bare Rh(111), ordered monolayer of the carboxylic acid C3H6O2 (R-COOH → RCOO* + ½ H2, R = ethyl)
functional: optB88-vdW on rev-vdW-DF2 geometries
remark: this kind of calculation missed its lab check
optimal packing density among 4.02, 4.6 and 5.36 (lowest energy per molecule): 4.60 molecules/nm²

Al₆Re (space group Cmcm, orthorhombic), 0.2 at% Re above stoichiometry
functional: r2SCAN + transition-state theory with r2SCAN vibrations
remark: this method missed its lab check on diffusion in compounds; a lower path may exist
Ea of the formula-unit net-transport diffusivity (not tracer) at 300 °C, ∥ c: 2.75 eV
lg(D∥c/(cm²/s)) for net, non-tracer transport of complete formula units, T = 100 °C: -38.0
lg(D∥c/(cm²/s)) for net, non-tracer transport of complete formula units, T = 300 °C: -25.1
lg(D∥c/(cm²/s)) for net, non-tracer transport of complete formula units, T = 400 °C: -21.5
D0 for net transport of whole formula units (not tracer), ∥ c: 0.1 cm²/s
activation volume of the effective mass-transport diffusion coefficient of complete formula units, non-tracer, ∥ c: -0.39 atomic volumes

the transition state of the gas-phase ligand exchange Mo(CH2CHCH2)Cp(CO)2 + GeH4 → MoHCp(CO)2 + GeH3CH2CHCH2, singlet path, step 2 of 2
functional: ωB97X-D3(BJ)
separation of the germanium and carbon atoms between which the reaction forms a bond: 2.15 Å
Ge-C MBO (bond formed on reaction): 0.65

an intermediate of the gas-phase ligand exchange Cu(dmap)2 + SiH3N(CH3)2 → Cu(N(CH3)2)(dmap) + SiH3OCH(CH2N(CH3)2)(CH3), doublet, with both the old and the new bonds; dmap: 1-dimethylamino-2-propoxide
functional: PBE0-D3(BJ)//ωB97X-D3(BJ)
remark: not checked against measurements
enthalpy at 298 K with respect to the infinitely separated reactants: -37.8 kJ/mol